First-principles data

formula & system & functional & remark & result \\
\hline
Cl_i in amorphous InGaZnO4 with a low mass density of 5.53 g/cm³ & E_F − E_CBM = 0, Δμ = 0 with respect to ½Cl2 & HISS & a learned potential made the glass; not checked against measurements & σ(E_f) over sites, q = -1 0.29 eV \\
O vacancy holding two H in amorphous In-Ga-Zn oxide (In:Ga:Zn = 4:1:1) & E_F at the CBM, chemical potentials referenced to ½O2 and ½H2 & HSE06 hybrid DFT & a learned potential made the glass; not checked against measurements & σ(E_f) over sites, q = +2 0.33 eV; σ(E_f) over sites, q = 0 0.41 eV \\